Simulation summary

monoclinic hafnia (space group P2_1/c, No. 14), C substitutional on O, O site, CN = 3 (Hf), d_avg = 2.08 Å, M = 0 μB (q = +6), 1 μB (q = +5) by DD-r²SCAN (remark: it has rearranged away from the named sites; one charge is never the lowest (negative U); an unsure charge correction) → mass-weighted displacement ΔQ between the charge states (+6/+5) 3.26 amu^½ Å, largest displacement of an atom between the charge states (+6/+5) 0.27 Å